{"compound": "a parallel bilayer of SnSe2 in AbC CaB stacking", "system": "sites lettered from the bottom, anions in capitals", "method": "rev-vdW-DF2", "remark": "not checked against measurements; sensitive to the choice of valence shells", "interlayer sliding energy measured from the AbC AbC registry [meV per unit cell]": 101.40, "vertical separation between the closest atomic planes of neighboring layers [angstrom]": 3.740}